Calculated properties

## Ga1 In1 O4 Zn1 (P2/m, monoclinic), Al–vacancy complex (Al$_\text{Ga}$–V$_\text{Ga}$), Ga and Zn ordered in rows, charge -2, spin 1/2, about Cs symmetry, nucleus: In with 6 O at 2.16 to 2.24 Å, 3.08 Å from the atom with the most spin
r2SCAN on HSE06 geometries results
quadrupole coupling eQVzz/h of ¹¹⁵In: 189 MHz
net spin on the atom (in its Voronoi cell): -0.002 electrons

## bixbyite In$_{2}$O$_{3}$ (Ia$\bar{3}$, cubic), N interstitial defect (N$_\text{i}$), charge +1, spin 1, about C1 symmetry, nucleus: In with 5 O at 2.07 to 2.22 Å and 1 N at 2.42 Å, 2.42 Å from the atom with the most spin
r2SCAN on HSE06 geometries results
quadrupole coupling eQVzz/h of ¹¹⁵In: 134 MHz
net spin on the atom (in its Voronoi cell): 0.019 electrons